Simulation summary

compound & system & functional & remark & change in adsorption energy relative to the clean surface (positive = weaker binding) [eV] \\
\hline
CH3CH2I adsorbed on Ru(0001) precovered with 1.3 PhEt per nm² & 1.59 nm² cell, PhEt: ethylbenzene & rev-vdW-DF2 & this method missed its lab check on clean surfaces; the clean surface's cell may differ in width & 0.20 \\